Computed values

IrCa3O6 in P2_1/c
functional: r2SCAN
heat of formation: -2.36 eV atom⁻¹

MoSr2O4 in Cmce
functional: r²SCAN+U
heat of formation: -2.77 eV atom⁻¹

MoBaO3 in P4/mmm
functional: r²SCAN+U
heat of formation: -2.62 eV atom⁻¹
measured: MoBaO3 (Pm-3m): formation enthalpy -1234 kJ/mol

NbCa3O5 in P6_3/mmc
functional: r2SCAN
heat of formation: -2.88 eV atom⁻¹

Os2TiScBi2KO12 in P1
functional: HSE06
heat of formation: -1.75 eV atom⁻¹

Pd2CoZr in P4/mmm
functional: r2SCAN
heat of formation: -0.56 eV atom⁻¹

Tc2Nb2Cu3O12 in Pn-3
functional: r²SCAN+U
heat of formation: -1.93 eV atom⁻¹

tungstia in P6mm
functional: r²SCAN+U
heat of formation: -2.18 eV atom⁻¹
measured: WO3 (yellow, P21/c): formation enthalpy -200.8 kcal/mol (298 K)

NbPd3Te3 in Pnma
functional: r²SCAN+rVV10
heat of formation: -0.43 eV atom⁻¹

Sc4BBi2 in P-3m1
functional: r2SCAN
heat of formation: -0.66 eV atom⁻¹

Pd3TiSi3 in Cmc2_1
functional: r2SCAN
heat of formation: -0.63 eV atom⁻¹

Al2LiO4 in Fd-3m
functional: r2SCAN
heat of formation: -2.67 eV atom⁻¹